{"compound": "AlLiSe₂", "space_group": "R3m", "method": "PET-OMat-S (machine-learned potential)", "remark": "without LO-TO splitting", "highest optical phonon frequency at Γ [cm^-1]": 455}